DFT results

tetragonal Ba₄ZnTiTa₂O₁₂ (space group I4₁/amd) by r2SCAN shifted to the HSE06 gap => long-wavelength index of refraction 2.13, high-frequency dielectric constant 4.54, refractive index n (λ = 589 nm) 2.19, long-wavelength refractive-index anisotropy 0.011, optical birefringence at 589 nm 0.012, V-number 27
triclinic C₆H₁₄N₄S₂ (space group P1̄) by r2SCAN+rVV10 shifted to the HSE06 gap => long-wavelength index of refraction 1.72, high-frequency dielectric constant 2.95, refractive index n (λ = 589 nm) 1.75, long-wavelength refractive-index anisotropy 0.205, optical birefringence at 589 nm 0.229, V-number 31
CePtBi (space group F-43m) by r2SCAN+rVV10 shifted to the HSE06 gap => long-wavelength index of refraction 5.92, high-frequency dielectric constant 35.0, refractive index n (λ = 589 nm) 3.35, lowest photon energy with direct absorption coefficient α_dir ≥ 1 μm⁻¹ 0.21 eV, calculated E_onset − Eg 0.16 eV, lowest photon energy with direct absorption coefficient α_dir ≥ 10 μm⁻¹ 0.79 eV
cubic Fr₂RbTlBr₆ (space group Fm3̄m) by r2SCAN+rVV10 shifted to the HSE06 gap => long-wavelength index of refraction 1.81, high-frequency dielectric constant 3.27, refractive index n (λ = 589 nm) 1.88, lowest photon energy with direct absorption coefficient α_dir ≥ 1 μm⁻¹ 3.07 eV, calculated E_onset − Eg 0.32 eV, lowest photon energy with direct absorption coefficient α_dir ≥ 10 μm⁻¹ 3.48 eV
triclinic C₁₆H₂₄Mn₂N₂O₁₀ (space group P1̄) by r2SCAN+rVV10 shifted to the HSE06 gap => long-wavelength index of refraction 1.62, high-frequency dielectric constant 2.61, refractive index n (λ = 589 nm) 1.63, long-wavelength refractive-index anisotropy 0.145, optical birefringence at 589 nm 0.155, V-number 53
Rb2CaCeO4 (space group P2/m) by r2SCAN shifted to the HSE06 gap => long-wavelength index of refraction 1.85, high-frequency dielectric constant 3.43, refractive index n (λ = 589 nm) 1.89, long-wavelength refractive-index anisotropy 0.134, optical birefringence at 589 nm 0.150, V-number 30
triclinic C₁₃H₁₁NSSe (space group P1̄) by r2SCAN+rVV10 shifted to the HSE06 gap => long-wavelength index of refraction 1.96, high-frequency dielectric constant 3.82, refractive index n (λ = 589 nm) 2.06, long-wavelength refractive-index anisotropy 0.499, optical birefringence at 589 nm 0.631, V-number 10
monoclinic BaMn₈O₁₆ (space group P2/c) by r2SCAN+U shifted to the HSE06 gap => long-wavelength index of refraction 2.56, high-frequency dielectric constant 6.57, refractive index n (λ = 589 nm) 2.91, long-wavelength refractive-index anisotropy 0.203, optical birefringence at 589 nm 0.660, lowest photon energy with direct absorption coefficient α_dir ≥ 1 μm⁻¹ 1.63 eV